Calculated properties

Within HSE06, a Si$_{\mathrm{Al}}$-v$_{\mathrm{O}}$ pair in α-Al$_2$O$_3$ (charge -2, spin 1/2, about C1 symmetry, nucleus: Al with 5 O at 1.79 to 2.16 Å, 2.33 Å from the atom with the most spin) (remark: the isotropic part lacks core polarization) is found to have a principal ²⁷Al hyperfine value (smallest in size) of 103 MHz, a principal ²⁷Al hyperfine value (middle in size) of 104 MHz and a principal ²⁷Al hyperfine value (largest in size) of 122 MHz.

The As$_{\mathrm{Al}}$ defect in Al1 N1 (charge -1, spin 1/2, about Cs symmetry, nucleus: Al with 4 N at 1.88 to 1.90 Å, 5.07 Å from the atom with the most spin, mean of 2 alike) was studied in HSE06 (remark: this charge is never the stable one; the isotropic part lacks core polarization), where its principal ²⁷Al hyperfine value (smallest in size) equals 9.33 MHz, its principal ²⁷Al hyperfine value (middle in size) equals 9.39 MHz and its principal ²⁷Al hyperfine value (largest in size) equals 11.7 MHz.